We ran harmonic transition-state theory on r2SCAN+rVV10//rev-vdW-DF2 on CH3CH2OH* dissociation to CH3CHOH* + H* on F/Ru(0001) with 11.8 F atoms/nm² (slab cell with a surface area of 1.02 nm²) (remark: the same calculation in rev-vdW-DF2 missed its lab check on clean surfaces' barriers; includes a transfer of charge that depends on the cell, and is probably overstated) and found that its log10 of the reverse rate constant in s⁻¹ at 300 °C, per site at unit coverages is 2.6.

When BH3* dissociation to BH2* + H* on Cl/Mo(321) with 7.2 Cl atoms/nm² (slab cell with a surface area of 1.11 nm²) is calculated with harmonic transition-state theory on RPBE//rev-vdW-DF2 (remark: the layer rearranges into a higher form than its reference, and a lower one may exist), the log10 of the reverse rate constant in s⁻¹ at 300 °C, per site at unit coverages is 9.6.

When loss of the CF3C(O)CC(CF3)O ligand from Rh(CF3C(O)CC(CF3)O)* to the Rh(100) surface, leaving Rh* is calculated with harmonic transition-state theory on RPBE//rev-vdW-DF2, the log10 of the reverse rate constant in s⁻¹ at 300 °C, per site at unit coverages is 4.3.

When the reaction Ti(CH3)Cp2* → Ti(CH3)(Cp)* + (Cp)* on Si/Ti-terminated Ti5Si3(0001) is calculated with harmonic transition-state theory on RPBE//rev-vdW-DF2 (remark: the program warned about an electronic state; an earlier saddle may be higher), the log10 of the reverse rate constant in s⁻¹ at 300 °C, per site at unit coverages is 5.0.

We ran harmonic transition-state theory on rev-vdW-DF2 on N2_ads → 2 N_ads on Ir(211) (NH precoverage = 9.1 nm⁻²) (slab cell with a surface area of 1.09 nm²) (remark: this method missed its lab check on clean surfaces' barriers; the barrier may be too high, as the path starts above the reactants' lowest state) and found that its log10 of the reverse rate constant in s⁻¹ at 300 °C, per site at unit coverages is 4.9 and its log₁₀ of the reaction probability per gas-surface collision at 300 °C, without blocking by the layer is -22.9.

We ran harmonic transition-state theory on r2SCAN+rVV10//rev-vdW-DF2 on the decomposition of AlH(CH3)2* to Al(CH3)2* + H* over Al/Ni-terminated NiAl(110) in the presence of coadsorbed CH2CHCH2 (3.2 nm⁻²) (slab cell with a surface area of 0.94 nm²) (remark: the same calculation in rev-vdW-DF2 missed its lab check on clean surfaces' barriers; the layer rearranges into a lower form than its reference) and found that its log10 of the reverse rate constant in s⁻¹ at 300 °C, per site at unit coverages is 10.2.

When the decomposition of Si3H8* to SiH3SiHSiH3* + H* over Co/Si-terminated CoSi(100) in the presence of coadsorbed CO (3.4 nm⁻²) (slab cell with a surface area of 1.17 nm²) is calculated with harmonic transition-state theory on RPBE//rev-vdW-DF2 (remark: an adsorbate has partly split; the barrier may be too low, as DFT didn't follow the whole path), the log10 of the reverse rate constant in s⁻¹ at 300 °C, per site at unit coverages is 5.7.